Formula & Space group & System & measured & Theory & Remark & Result \\
\hline
orthorhombic RbO$_4$Br(100) surface & Pnma, orthorhombic & 4.7 Å thin film & - & MGGAC & - & calculated band-gap energy 5.5 eV \\
tetragonal Al$_2$InAg$_3$Se$_6$ & I$\bar{4}$, tetragonal & - & - & HSE06 hybrid DFT & - & calculated largest gap near E$_F$ 1.779 eV; calculated energy separation between the highest filled and lowest empty states 1.779 eV \\
cubic double perovskite strontium aluminum niobate & - & Ni substitutional on Nb (Ni$_\text{Nb}$), 1/4 substitution & - & DFT (PBEsol) & - & substitution energy E$_{sub}$ 9.4 eV \\
orthorhombic In$_2$Mg$_5$Sr(010) surface & Immm, orthorhombic & 4.3 Å thin film & - & r2SCAN+D3(BJ) & - & WF 3.2 eV \\
triclinic SnLa$_6$P$_2$Se$_3$ & P$\bar{1}$, triclinic & Cl substitutional on Se (Cl$_\text{Se}$) (site 1 of 2), 1/9 substitution & - & DFT (PBEsol) & - & DOS near E$_F$ (about ±0.4 eV) 0.411 states/eV per atom \\
rhombohedral Al$_2$Ga$_4$N$_3$As$_3$ & R3, rhombohedral & - & - & DFT (PBEsol) & - & heat of formation -0.3 eV per atom \\
rhombohedral ZnHg$_3$Se$_2$Te$_2$(11$\bar{2}$0) surface & R3m, rhombohedral & 6.6 Å thin film & - & r2SCAN meta-GGA & - & ionization potential (IP) 5.4 eV \\
cubic uranium dodecaboride(001) surface & Fm$\bar{3}$m, cubic & 7.4 Å thin film & UB12 (Fm-3m): work function 2.89 eV (extrapolated to 0 K from linear high-temperature dependence) & MS-PBEl & - & WF 5.1 eV \\
rhombohedral VWNb$_3$C$_5$ & R3m, rhombohedral & neutral Nb vacancy (Vac$_\text{Nb}$) (site 2 of 3), cell size N$_{atoms}$ = 40 & - & r2SCAN meta-GGA & - & average outward breathing displacement of the defect's nearest neighbours 0.040 Å; largest displacement of a host atom 0.177 Å \\
tetragonal FeUAs$_2$ & P4/nmm, tetragonal & - & - & MS-PBEl & - & net magnetization 0.2 μB/atom \\
chalcopyrite silver indium ditelluride & - & Gd substitutional on Ag (Gd$_\text{Ag}$), 1/8 substitution & - & HSE06 hybrid DFT & - & total spin magnetic moment of the cell 7 Bohr magnetons; highest spin moment of any atom 6.925 Bohr magnetons \\
Mo2Re2S5Te3 & Pm & Cl substituting for S (site 4 of 5), 1 in 10 & - & r2SCAN+rVV10 & - & DOS near E$_F$ (about ±0.4 eV) 0.346 states/eV per atom \\
orthorhombic MoNb$_5$(010) surface & Cmmm, orthorhombic & 20.5 Å thin film & - & r2SCAN meta-GGA & doubtful: it includes the strain energy of another functional's geometry & γ$_{surf}$ 2.2 J/m² \\
1T-silicon ditelluride & P$\bar{3}$m1, trigonal & - & - & rVV10 & - & mean atomic volume 29 A^3/atom \\
VPtSe4 & C2/m, monoclinic & - & - & PBEsol+DMFT & - & calculated band-gap energy 0.0 eV \\
tetragonal AlZn$_3$ & P4/mmm, tetragonal & - & - & r2SCAN meta-GGA & - & lattice constant a 2.766 Å; c lattice constant 7.758 Å \\
monoclinic HgCu$_2$GeSSe$_3$ & Cm, monoclinic & - & - & r2SCAN meta-GGA & - & heat of formation -0.3 eV per atom \\
cubic cadmium(II) oxide(001) surface & Fm$\bar{3}$m, cubic & 21.2 Å thin film & - & r2SCAN+D4 & - & electron affinity χ 4.8 eV \\
Sc4N2Se3 & C2/m & (010) surface, 5.5 Å film & - & r2SCAN meta-GGA & - & electron affinity χ 3.6 eV \\
tetragonal ZnCdMg$_2$O$_4$(100) surface & I$\bar{4}$2m, tetragonal & 11.8 Å thin film & - & vdW-DF2 & - & electron affinity χ 6.4 eV \\
cubic ZnRhRuV(110) surface & F$\bar{4}$3m, cubic & 4.2 Å thin film & - & MACE-MPA-0 (machine-learned potential) & - & γ$_{surf}$ 1.9 J/m² \\
tetragonal W$_2$S$_5$O & I4/mmm, tetragonal & - & - & PET-OMAD-S (machine-learned potential) & - & arithmetic mean of the Voigt and Reuss shear moduli 41.79 GPa; Hill Young's modulus E$_H$ 112.0 GPa; Γ-point frequency of the computational cell's topmost phonon branch 701.3 cm^-1; isotropic Poisson ratio (VRH) 0.340; isotropic aggregate V$_P$ 5.878 km/s; speed of sound (shear waves, polycrystal) 2.895 km/s \\
monoclinic Na$_3$Rb$_2$Br$_5$(010) surface & C2/m, monoclinic & 8.9 Å thin film & - & HSE06 hybrid DFT & - & average nearest-neighbor distance 2.921 Å; vertical distance between the film's topmost and bottommost nuclei 6.958 Å; separation of the closest pair of atoms 2.724 Å \\
hexagonal IrHfGe(11$\bar{2}$0) surface & P6$_3$mc, hexagonal & 10.6 Å thin film & - & r2SCAN+SOC & doubtful: the cells may differ in a second way, such as a distortion that only some of them made, so their differences needn't come from the stated change & DOS near E$_F$ (about ±0.2 eV) 0.279 states/eV per atom \\